Q: What does HSE06 on r²SCAN geometries give for an O atom (bonded to 1 In, 2 Ga and 1 Zn at 1.89 to 2.32 Å) in a-InGaZnO (In:Ga:Zn = 2:1:3) (pristine structure from quench run 3) (remark: such values missed their lab check; a learned potential made the glass)?
A: The oxygen-17 quadrupolar coupling C_Q is -1.94 MHz.

Task: estimate the r2SCAN result for an O atom (bonded to 4 In at 2.10 to 2.29 Å) in amorphous In-Zn oxide (In:Zn = 5:1) (defect-free, quenched sample 4) (remark: such values missed their lab check; a learned potential made the glass).
Answer: oxygen-17 quadrupolar coupling C_Q 3.34 MHz and η (EFG) 0.32

Task: estimate the DD-PBE0 on HSE06 geometries result for the ($\mathrm{O_{i}}$–$\mathrm{Ti_{Si}}$) defect complex in 4H-SiC (polytype 4H, quasicubic (k) Si lattice site, defect charge -1, total spin 1/2, point group ≈ Cs) (remark: this charge is never the stable one; sensitive to the k-mesh).
Answer: N↑ − N↓ summed over all C atoms 0.19 electrons, N↑ − N↓ summed over all O atoms 0.01 electrons, N↑ − N↓ summed over all Si atoms 0.38 electrons and N↑ − N↓ summed over all Ti atoms 0.42 electrons

Task: estimate the RPBE at r²SCAN's lattice result for the $\mathrm{H_{i}}$ defect in sphalerite ZnTe (charge -1, C2v symmetry, local vibrational mode: the 3rd highest of 4, a bend or wag of H across its bonds to Zn and Zn).
Answer: harmonic frequency calculated in the 64-atom host supercell with one k-point 647 cm-1

Task: estimate the rev-vdW-DF2//r²SCAN+rVV10 result for the reaction O-AlMe2* + H2O → O-AlMe(OH)* + CH4 (co-reactant's ligand exchange; following O-H* + AlMe3 → O-AlMe2* + CH4; the grafted Al is bonded to two O and one OH of the surface) on hydroxylated monoclinic HfO$_2$(001), with 7.6 bridging OH per nm² (1.06 nm² surface cell) (remark: r2SCAN+rVV10 missed its lab check on barriers; the barrier may be largely the molecule's release from another site).
Answer: ΔE‡ relative to the adsorbed reactants 1.08 eV, transition-state energy relative to the separated reactants 0.09 eV and reverse activation barrier E$_a$,r with respect to the adsorbed products 1.80 eV

Task: estimate the rev-vdW-DF2 result for NO adsorbed on Mo(110) precovered with 2.9 (CH3)3CN per nm² (1.75 nm² cell) (remark: this method missed its lab check on clean surfaces).
Answer: adsorption energy (negative values indicate binding) -3.80 eV

Q: What does PBEsol on r²SCAN geometries give for one impact of a neutral 25 eV Ar atom on adsorbate-free amorphous Al$_2$O$_3$ (incident along the normal, aimed at a point 0.1 Å from the highest Al atom, on a line that passes 0.10 Å from Al 0.5 Å below the top and 1.69 Å from O at the top, slab at 0 K, at the moment of the greatest force on the projectile) (remark: not checked against measurements; one trajectory, not a mean; a learned potential made the glass)?
A: The potential energy change ΔE$_{pot}$ from the resting slab and far-off projectile is 12.79 eV.

Task: estimate the HISS result for a Ga DB (As_2O back-bonded) near Al$_2$O$_3$/In$_{0.5}$Ga$_{0.5}$As(001) with cation termination (0.5 Å into the In0.5Ga0.5As from interface 1, the upper cation-terminated (001) face of In0.5Ga0.5As against Al2O3, total charge 0, reaction: Ga-H → bare Ga + H on a nearby anion) (remark: one path at one site in one model; not checked against measurements).
Answer: E$_{TS}$ − E$_{IS}$ 1.39 eV, reverse activation energy 0.43 eV and energy change of the reaction (products minus reactants) 0.95 eV

Q: What does HSE06 give for interstitial H near the interface of Si3N4 on GaN(1-100) (3.4 Å into the amorphous Si3N4 from interface 2, bonded to 1 N at charge +1, bonded to 1 Si at charge -1) (remark: one site in one model; shallow levels aren't counted)?
A: The charge state with the lowest formation energy at every Fermi level in the GaN gap is 1 e.

Task: estimate the RPBE on r²SCAN geometries result for silver diffusion by exchange with a vacancy in N1 Nb1 [P$\bar{6}$m2] (Nb-site substitutional–vacancy pair, vacancy also on the Nb site) (remark: the same calculation in r2SCAN missed its lab check).
Answer: E$_a$ for diffusion at constant c$_v$ 2.11 eV

Q: What does HSE06 on r²SCAN geometries give for Ni on Ga's site at the Ga core of the 30° Shockley partial in GaAs [F-43m] (Burgers vector 1/6⟨112⟩, line along ⟨110⟩, glide plane (111), core structure: glide set, with its core atoms paired along the line, one defect per 16.0 Å of line) (remark: the same calculation in r2SCAN missed its lab check in Si)?
A: The defect–dislocation interaction energy, attraction counted as positive, Fermi energy 0.42 eV above the valence band edge is 0.64 eV and the defect–dislocation interaction energy, attraction counted as positive, Fermi energy 1.27 eV above the valence band edge is 0.02 eV.

Task: estimate the r2SCAN result for a Ga atom (bonded to 4 O; 3.67 Å from the defect) at an O vacancy holding two H (charge +2; as one H on metal and a hydroxyl; the missing O was bonded to 2 Ga and 1 Zn; nearest metals Ga at 1.8 Å, Ga at 1.9 Å, Zn at 3.2 Å, Ga at 3.4 Å and Ga at 3.5 Å) in amorphous ternary oxide containing gallium and zinc in a mole ratio of 2 to 1 (remark: such values missed their lab check; a learned potential made the glass).
Answer: quadrupole interaction constant C_Q of the ⁷¹Ga nucleus -16.0 MHz and η (EFG) 0.36

Q: What does RPBE on rescaled rev-vdW-DF2 geometries give for substitutional Nb at the Ni site 1.4 Å below the Al-terminated NiAl(100) surface (remark: the same calculation in rev-vdW-DF2 missed its lab check on pure metals; metastable, as a structure with a displaced host atom lies lower)?
A: The E$_{segr}$ from a like site at 4.3 Å depth to this site (negative if exothermic) is -0.95 eV.

Task: estimate the r2SCAN result for Cl-doped amorphous Ga-Zn-O (one Cl_O, Ga:Zn = 1:1) (O site, first coordination shell in the undefected structure: 2 Ga (1.83, 1.84 Å) + 1 Zn (1.98 Å)) (remark: a learned potential made the glass; not checked against measurements; one site in one model; includes a lasting rearrangement of the glass).
Answer: Fermi level, counted upwards from the conduction band minimum, at which the ion takes two electrons and parts into a neutral O vacancy and a distant ion (charge +1) 0.25 eV

Task: estimate the r²SCAN+rVV10 result for the reaction N-H* + ZrCp(NMe2)3 → N-Zr(C5H5)(NMe2)2* + HNMe2 (first ligand exchange) on α-cristobalite SiO2(101) with 4.9 NH2 per nm² (1.63 nm² cell) (remark: not checked against measurements; the surface is metastable, as it has a lower form).
Answer: reactant adsorption energy (negative if bound) -0.93 eV, overall reaction energy ΔE (isolated reactants → isolated products) -0.64 eV, final-state energy with the by-product desorbed, referenced to the isolated reactants (best site found) -0.77 eV, energy of reaction with all products still adsorbed, relative to the isolated reactants -1.01 eV and desorption energy E$_{des}$ of the gaseous product 0.37 eV

Task: estimate the r²SCAN+rVV10 result for the ligand transfer F* + Ga(CH3)3 → CH3* + GaF(CH3)2, which hands CH3 to a top Zr atom (originally bonded to 5 F and 3 O) on F-covered monoclinic ZrO$_2$($\bar{1}$11), 18.0 F atoms/nm² (surface unit cell of 1.33 nm²) (remark: the starting site has a lower form; the surface is metastable, as it has a lower form).
Answer: product-state length of the new C-Zr bond 2.21 Å

Q: What does DD-PBE0 on HSE06 geometries give for the ($\mathrm{O_{i}}$–$\mathrm{Si_{La}}$) defect complex in A-La$_2$O$_3$ (charge 0, spin 1/2, about C1 symmetry, nucleus: O with 1 O at 2.20 Å and 5 La at 2.49 to 2.84 Å, with the most spin) (remark: this charge is never the stable one)?
A: The isotropic hyperfine parameter a for ¹⁷O is -83.0 MHz, the ¹⁷O anisotropic hfi parameter (A∥ − a)/2 is -84.6 MHz, the electric quadrupole interaction constant eQV_zz/h of O-17 is -8.85 MHz and the Voronoi atomic spin population ρ is 0.549 electrons.

Task: estimate the r2SCAN result for lanthanum diffusion by exchange with a vacancy in Al1 Mo3 [Pm$\bar{3}$n] (Mo-site substitutional–vacancy pair, vacancy also on the Mo site) (remark: not checked against measurements; activation energies built on it missed their lab check).
Answer: migration barrier E$_m$ (∥ [010]) 5.34 eV, upper limit on the migration energy for diffusion in all three dimensions 5.64 eV and E$_{saddle}$,max (solute hops) − E$_{min}$ (solute–vacancy pair) 5.34 eV

Q: What does r²SCAN+rVV10 give for an unsupported w-GaN(0001) film (P6_3mc, 7 cation layers) (2×2 in-plane supercell, A = 35 Å², 3 OH⁻ added to the positive termination and an equal number of H⁺ to the negative one) (remark: not checked against measurements)?
A: The polar displacement in the middle of the film as a fraction of the bulk value, along the bulk displacement direction is 101 %, the magnitude of the cation off-centring relative to the anions, parallel to the surface, at the centre of the film is 0.000 Å and the polar displacement Δz (cation minus anion) in the central layers of the slab, toward the positive surface is 0.646 Å.

Task: estimate the r²SCAN ΔSCF on r²SCAN+rVV10 geometries result for an O atom (in a molecule with no bond to the surface; bonded to H and O; accepting an H bond from O, donating an H bond to O; one of 2 alike) of intact adsorbed H2O2 on dimerized Si(100) (2×1) fully covered by OH/H pairs, one per dimer, with the OH groups in line along one side of the row (adsorption density 0.85 nm⁻²) (remark: the surface is metastable, as it has a lower form; at best metastable, as a reacted form is lower; less sure, as electrons probably drifted into a level that the hole pulls down; a charge-transfer final state, so the main line may lie higher).
Answer: binding energy E$_b$ of the oxygen 1s level with respect to the vacuum level of the surface without adsorbates (calibrated to one measured line) 537.59 eV

Q: What does harmonic transition-state theory on RPBE//rev-vdW-DF2 give for the reaction SiBr2* → SiBr* + Br* on Mo/Si-terminated tetragonal MoSi2(110)?
A: The base-10 logarithm of the forward reaction rate constant in s⁻¹ at 200 °C is 8.5, the base-10 logarithm of the forward reaction rate constant in s⁻¹ at 300 °C is 9.2, the base-10 logarithm of the forward reaction rate constant in s⁻¹ at 400 °C is 9.7, the log10 of the backward rate constant in site⁻¹ s⁻¹ at 300 °C and unit coverages is 7.7 and the log10 of the reactive sticking coefficient at 300 °C is 0.0.

Q: What does HSE06 on r²SCAN geometries give for an In atom (bonded to 6 O; 2.34 Å from the defect) at interstitial H (charge -1; as a hydroxyl; nearest metals In at 2.3 Å, In at 2.7 Å, In at 2.7 Å, In at 2.8 Å and In at 3.1 Å) in a-In$_2$O$_3$ (remark: such values missed their lab check, which had only other elements; a learned potential made the glass; it may ionize in a larger cell; metals trap two of the electrons, and in HSE06 such forms are almost never as stable as charge +1; includes a lasting rearrangement of the glass)?
A: The QCC C_Q for In-115 is 89 MHz.

Q: What does transition-state theory on r²SCAN+rVV10 give for the reaction Si-H + CH3OH → Si-OCH3 + H2 of one molecule with one Si-H bond in hydrogenated amorphous silicon, with 10% H (modelled as H12Si108) (at one 1.5 Å bond picked as typical, with the attacked Si bonded to H at 1.50, Si at 2.33, Si at 2.35 and Si at 2.48 Å, and the leaving H to 1 Si) (remark: not checked against measurements; a learned potential made the glass; other bonds change too; may be several orders of magnitude too high; the highest of 2 saddles; no tunnelling or back reaction)?
A: The log10 of the reaction rate constant k in s⁻¹ at 25 °C, starting from the molecular precursor state beside the bond is -27.2.

Task: estimate the r²SCAN+rVV10 on r²SCAN geometries result for an extra Ge atom in phosphosilicate glass with one P to eight Si (averaged over the lowest-energy site in each cell) (remark: not checked against measurements; the glass is a bond-switching model; inside a band).
Answer: ε(3+/2+) − E$_v$ -1.18 eV

Task: estimate the optB86b-vdW on r²SCAN geometries result for tungsten diffusion by exchange with a vacancy in B2 Hf1 [P6/mmm] (Hf-site substitutional–vacancy pair, vacancy also on the Hf site) (remark: the same calculation in r2SCAN missed its lab check; may not be converged with the cell's size; a lower path may be missing).
Answer: E$_a$ for diffusion at constant c$_v$ 6.33 eV

Q: What does ωB97M-V/SMD//B3LYP-D4 give for the aqueous oxidation of the Ge-Si bond of Ge(OH)F2-SiH3 (a cluster model of SiGe) by H2O2 (3 further explicit waters, etchant at 1 mol/L, multistep oxidation) (remark: this method missed its lab check)?
A: The ΔE$_{el}$(separated reactants → reactant complex) is -39.2 kJ/mol, the electronic energy of the first intermediate relative to the separated reactants (with the bond broken and nothing in its place) is -95.9 kJ/mol, the second-step (H transfer) transition-state electronic energy relative to the reactants at infinite separation is -95.8 kJ/mol, the electronic energy of the second intermediate relative to the separated reactants (with the bond broken and nothing in its place) is -107.5 kJ/mol, the electronic energy of the third transition state relative to the separated reactants (Si-O forms, Si-O breaks and 2 H transfers) is -44.8 kJ/mol and the electronic energy of the third intermediate relative to the separated reactants (with the bond broken and nothing in its place) is -106.6 kJ/mol.

Task: estimate the r²SCAN molecular dynamics result for one impact of a neutral 50 eV Ar atom on adsorbate-free Ru(0001) (θ = 0°, trajectory passing 1.49 Å from one outermost Ru and 1.54 Å from a second outermost Ru, substrate at 0 K) (remark: one trajectory, not a mean).
Answer: final kinetic energy of the remaining atoms after 639 fs 10.81 eV, final potential energy gain after 639 fs 9.66 eV and cumulative energy removed by heat-bath damping at the end of the run (t = 639 fs) 24.60 eV

Task: estimate the r²SCAN-D4//ωB97X-D3(BJ) result for the reactant complex of the gas-phase ligand exchange Ti(N(CH3)2)2Cl2 + SiH3N(CH3)2 → Ti(N(CH3)2)3Cl + SiH3Cl (spin multiplicity 1) (remark: not checked against measurements).
Answer: ΔH_298 with respect to the isolated reactants -24.1 kJ/mol

Q: What does r2SCAN give for an O atom (bonded to 4 In; 3.60 Å from the defect) at an O vacancy holding one H (charge -1; as H on metal; the missing O was bonded to 3 In; nearest metals In at 2.1 Å, In at 2.2 Å, In at 2.3 Å, Zn at 3.1 Å and Zn at 3.2 Å) in amorphous ternary oxide containing indium and zinc in a mole ratio of 1 to 1 (remark: not checked against measurements; a learned potential made the glass; it may ionize in a larger cell; metals trap two of the electrons, and in HSE06 such forms are almost never as stable as charge +1; without the cell's charged background, about 0.2 eV higher per unit of positive charge; with the core hole its sign may differ)?
A: The initial-state O 1s core-level binding energy shift relative to the O average in the defect-free film is -0.01 eV and the O 1s binding energy shift without final-state effects, relative to the same atom in the absence of the defect is -0.21 eV.

Task: estimate the PBE0-D3(BJ)/SMD//B3LYP-D4 result for Ge–H bond scission by NH$_2$O⁻(aq) in the SiGe model cluster Ge(SiH$_3$)$_3$–H (3 added explicit waters, c(etchant) = 1 mol/L, along the associative path) (remark: this method missed its lab check; ωB97M-V's barriers for Ge and SiGe are far above those from measured etch rates).
Answer: maximum Gibbs energy rise from the reactants or any minimum to a later transition state at 25 °C 126.3 kJ/mol and log10(k$_{Eyring}$/s⁻¹) per bond at 25 °C with 1 mol/L etchant -9.3

Task: estimate the HSE06 on r²SCAN geometries result for an O atom (bonded to 1 In, 2 Ga and 1 Zn; 3.04 Å from the defect) at an O vacancy holding one H (charge +1; as H on metal; the missing O was bonded to 1 In, 1 Ga and 2 Zn; nearest metals Zn at 1.9 Å, Zn at 2.0 Å, Ga at 2.1 Å, In at 2.4 Å and In at 3.3 Å) in a-InGaZnO (In:Ga:Zn = 2:3:1) (remark: such values missed their lab check; a learned potential made the glass).
Answer: oxygen-17 quadrupolar coupling C_Q 2.79 MHz

Q: What does LAK on r²SCAN geometries give for a Ga atom (bonded to 4 O; 2.55 Å from the defect) at interstitial H (charge -1; as a hydroxyl; nearest metals Ga at 2.5 Å, In at 2.6 Å, In at 2.6 Å, Ga at 2.6 Å and In at 3.1 Å) in a-InGaZnO (In:Ga:Zn = 3:1:1) (remark: such values missed their lab check; a learned potential made the glass; metals trap two of the electrons, and in HSE06 such forms are almost never as stable as charge +1; the sign means little, as η is near 1)?
A: The quadrupole interaction constant C_Q of the ⁷¹Ga nucleus is -14.0 MHz.